Simulation summary

| crystal | symmetry | method | result |
|---|---|---|---|
| SrCuZnGa$_2$ | I-4m2 | DFT-r2SCAN | volume-normalized absorption cross section of a small nanosphere in water (400–700 nm) 22 μm²/μm³; volume-normalized absorption cross section of a small nanosphere in water (700–1350 nm) 6.2 μm²/μm³ |
| ScAu2In2 | Pmmn | DFT-r2SCAN | electronic density of states at the Fermi level N(E$_F$) 0.27 per eV per atom |
| LiAg$_3$Pt$_2$O$_6$ | C2/m | DFT-r2SCAN | m*$_{DOS}$ (electrons) 0.85 m_0; CB effective density of states at room temperature 2e+19 per cm³; energy distance from the lowest conduction band to the next 0.72 eV; hole eff. mass 2.6 m_0; density-of-states mass m$_d$* for holes 5.9 m_0; N$_v$ at room temperature 3.6e+20 per cm³ |
| TiSn | Pnma | DFT-r2SCAN | C$_{11}$ 126 GPa; C$_{12}$ 96.1 GPa; C$_{13}$ 75.6 GPa; C$_{22}$ 168 GPa; C$_{23}$ 69.3 GPa; C$_{33}$ 151 GPa |